First-principles data

When GdInO3 (P63cm) (ion: O, by: vacancy, charge: 0, directions: 1) is calculated with r2SCAN (on a learned potential's structures, which DFT didn't relax again where its forces were small, with any size correction from that potential's own relaxations), the E$_{m}$(V_O) for the lowest-barrier path in a neutral cell is 1.94 eV.